Computed values

Fe2Co (space group P-3m1) by DFT (PBEsol) -> magnetization M 2.3 μB per atom
InGaAl2P4 (space group Amm2), neutral Al vacancy, 32-atom cell by DFT (r2SCAN) -> M_tot per cell 1 μ_B, largest on-site spin moment 0.226 μ_B
AgNCO (space group P21/m), Ta substituting for Ag, 1 in 8 by vdW-DF2 -> M_tot per cell 2 μ_B, largest on-site spin moment 1.074 μ_B
orthorhombic Ta2NbW3Mo6 (001) surface (space group Immm, No. 71), d_slab = 6.7 Å by DFT (r2SCAN) -> E_vac − EF 4.7 eV
V2RhC (space group P63/mmc), (11-20) surface, 4.2 Å film by DFT (r2SCAN) -> mean nearest-neighbor separation 2.086 Å, slab thickness between the outermost nuclei 2.922 Å, shortest nearest-neighbor distance 1.928 Å
rhombohedral BaAu6Si8 (space group R-3, No. 148), germanium substituting for silicon (6-fold site), 1 of 16 replaced by hybrid DFT (HSE06) -> substitution energy E_sub 0.2 eV
MgZrSn (space group P4/nmm) by r2SCAN+rVV10 -> mean atomic volume 22 Å³ per atom
famatinite (Cu3SbS4), chromium substituting for antimony, 1 of 4 replaced by DFT (PBEsol) -> DOS within ~0.4 eV of EF 0.365 states/eV per atom, spin polarization ratio near the Fermi energy 15.15 %, M_tot per cell 1.029 μ_B, largest on-site spin moment 1.401 μ_B
triclinic Ga3Al3PAs5 (space group P1, No. 1), neutral aluminum self-interstitial, relative to the pure elements, supercell of 24 atoms by DFT (PBEsol) (remark: doubtful) -> defect formation energy 2.2 eV
trigonal TiTa6Nb2 (space group P-3m1, No. 164) by MACE-MPA-0 (machine-learned potential) -> second-order elastic constant C44 28.01 GPa, Poisson's ratio (Hill) 0.431, longitudinal sound velocity vl (polycrystalline) 3.908 km/s, polycrystalline transverse sound velocity 1.362 km/s, Debye temperature ΘD from the average sound velocity 175.4 K
tetragonal Ca5Mg (110) surface (space group P4/mmm, No. 123), d_slab = 5.6 Å by DFT (PBEsol) -> surface formation energy 0.5 J m⁻²
trigonal ScTlGeBr6 (space group P312, No. 149) by DFT (PBEsol) -> mean atomic volume 33 Å³ per atom